crystal  symmetry  system  functional  remark  cell volume per atom [Å³/atom]
In3CuRh2  Cmmm, orthorhombic  -  r²SCAN+rVV10  -  16.3
Al3BAs2P2  Fmm2, orthorhombic  -  PBEsol  -  19.0
Ge5SSe3Te  R3m  +0.5% biaxial strain in the (0001) plane  HSE06  -  23.7
Hf2SnSe6  P-3m1  -  r²SCAN+D3(BJ)  -  25.6
BaAcGaO4  I4mm  -  MACE-MPA-0 (machine-learned potential)  -  15.1
Cu2BeI4  I-42m, tetragonal  -  LDA  -  27.3
LiLa2AgO2Se2  P-4m2  -  r2SCAN  -  19.6
GaCl2I  C2/m, monoclinic  pressure: 1.5 GPa  r²SCAN+rVV10  -  29.8
Cs2MoOBr5  I4mm  +3% biaxial strain in the (001) plane  r2SCAN  -  35.8
BaMg2Cu2  I4/mmm  -  HSE03+SOC  -  24.5
silicon tetrachloride (SiCl4)  I-43m, cubic  -  HSE06+D3  doubtful: two programs disagree under rev-vdW-DF2  36.6
Al5P2As2Sb  R3m  -  GFN1-xTB (tight binding)  -  22.1
CoIrNb  P63/mmc, hexagonal  pressure: 4 GPa  PET-OMAD-S (machine-learned potential)  -  13.4
PtCoY2C  P4/mmm, tetragonal  -  PET-OMat-S (machine-learned potential)  -  17.7
Br3F  Cmc21, orthorhombic  -  HSE06+D3  -  31.4
ordered Mg0.25Cd0.25Zn0.5Te  I-42m, tetragonal  -  PBEsol  -  30.7
MoGe  P213, cubic  -  LAK  -  15.8
Sn2HfS4Se2  Cm, monoclinic  (001) plane strained biaxially by -2.4%  rVV10  -  24.1
GaB3N3As  P3m1, trigonal  -  SCAN  doubtful: the cell isn't fully relaxed  9.2
GaPt2Sc3  P4/mmm, tetragonal  -  HSE06  -  18.1
K4H3F  I4/mmm, tetragonal  pressure: 6 GPa  WC  -  16.7
Ti2PtAl3  P3m1  -  r2SCAN  -  16.2
NbW3  Ama2, orthorhombic  -  r2SCAN  -  16.6
ScTi2Ga4  I4/mmm  -  AM05  -  16.4